Computed values

| Compound | Functional | Remark | Formation energy in the neutral charge state in the W-rich limit, with N and H referenced to gas-phase N2 and H2, respectively [eV] | Formation energy in the neutral charge state in the S-rich limit, with N and H referenced to gas-phase N2 and H2, respectively [eV] |
|---|---|---|---|---|
| NH3 on S's site in free-standing monolayer 2H-WS2 | r2SCAN+rVV10 | the same atoms are lower as another defect; a lower bound, as the guest's own compounds aren't counted; not checked against measurements | 0.77 | 2.05 |